Calculated properties

Q: What does DFT-r2SCAN give for monoclinic HfSnGe3SiN8 [#6] (remark: doubtful: it includes the strain energy of another functional's geometry)?
A: The excess enthalpy over a mechanical mixture of Pm Sn2Ge3SiN8 and Pm Hf2Ge3SiN8 is 2.564 meV/atom.